Q: What does r2SCAN give for BaSrPt in F-43m?
A: The enthalpy of formation is -0.67 eV per atom.

Q: What does r2SCAN+D3(BJ) give for monoclinic Cu2 Hf1 Se3 in No. 11?
A: The enthalpy of formation is -0.81 eV per atom.

Q: What does r2SCAN give for Mg3Hf2 in R-3m?
A: The enthalpy of formation is 0.03 eV per atom.

Task: estimate the HSE06 result for MgZrO3 in Pnma.
Answer: enthalpy of formation -3.15 eV per atom

Task: estimate the MS1 result for Al4ZrTi2O12 in R-3 (remark: doubtful: it includes the strain energy of another functional's geometry).
Answer: enthalpy of formation -3.22 eV per atom

Q: What does HSE06 give for tetragonal Ca1 La4 N4 in No. 87 (remark: doubtful: it includes the strain energy of another functional's geometry)?
A: The enthalpy of formation is -1.16 eV per atom.

Q: What does MACE-MPA-0 (machine-learned potential) give for ScMnGe in Pnma (remark: not the ground state)?
A: The enthalpy of formation is -0.58 eV per atom.

Q: What does PET-OMAD-S (machine-learned potential) give for orthorhombic Cu1 Sc2 Se1 in No. 63?
A: The enthalpy of formation is -0.96 eV per atom.